{"compound": "Si-terminated bare CoSi₂(111) surface (outermost trilayer Si-Co-Si)", "system": "surface Co atom (bonded to 7 Si, and to Cl of the adsorbate; 0.5 Å below the adsorbate-free surface's top heavy atom) beside reacted GeCl4 (split into Cl3Ge (on Co and Si) and Cl (on Co and Si)), 0.91 nm⁻² coverage", "method": "PBEsol ΔSCF on r2SCAN+rVV10 geometries", "remark": "its lab check passed, but had no case like this; other products may be lower", "XPS chemical shift of Co 2p3/2 from the substrate component [eV]": -0.22}
{"compound": "clean (0001) surface of cobalt", "system": "surface Co atom (bonded to 9 Co, and to Cl and Mo of the adsorbate; 0.1 Å above the adsorbate-free surface's top heavy atom) beside the adsorbed product of the step MoCl4* → MoCl3* + Cl* (earlier: MoCl5 dissociates at its bond to Cl), 1.19 nm⁻² coverage", "method": "r2SCAN ΔSCF on r2SCAN+rVV10 geometries", "remark": "its lab check passed, but had no case like this; the product may have lower forms; about the mean of a spin-split line", "XPS chemical shift of Co 2p3/2 from the substrate component [eV]": -0.13, "Co 2p3/2 CLS in the initial-state approximation, relative to the substrate peak [eV]": -0.11, "final-state component of the Co 2p3/2 CLS (referenced to the substrate line) [eV]": -0.02}
{"compound": "(2×2)-O/Ru(0001) (0.25 ML, hcp hollow)", "system": "Co atom (bonded to 10 C) of intact adsorbed CoCp2, 0.99 nm⁻² coverage", "method": "RPBE ΔSCF on r2SCAN+rVV10 geometries", "remark": "not checked against measurements; less sure for a transition metal in a compound", "core-level Co 2p3/2 binding-energy shift (relative to Co bonded to 7 C in gaseous CoCp(CO)2, after adding the adsorbate-free surface's work function) [eV]": -1.84}
{"compound": "TiSi₂(001) (Strukturbericht C54, clean surface)", "system": "Co atom (bonded to 7 C, and to Si and Ti of the surface) of intact adsorbed CoCp(CO)2, 0.64 nm⁻² coverage", "method": "r2SCAN ΔSCF on r2SCAN+rVV10 geometries", "remark": "not checked against measurements; the thin slab distorts; the surface is metastable, as it has a lower form; at best metastable, as a reacted form is lower; a bond of the surface opens; less sure for a transition metal in a compound", "core-level Co 2p3/2 binding-energy shift (relative to Co bonded to 7 C in gaseous CoCp(CO)2, after adding the adsorbate-free surface's work function) [eV]": -3.29, "initial-state part of the Co 2p3/2 shift (relative to Co bonded to 7 C in gaseous CoCp(CO)2, after adding the adsorbate-free surface's work function) [eV]": -0.21, "final-state (screening) part of the Co 2p3/2 shift (relative to Co bonded to 7 C in gaseous CoCp(CO)2, after adding the adsorbate-free surface's work function) [eV]": -3.08}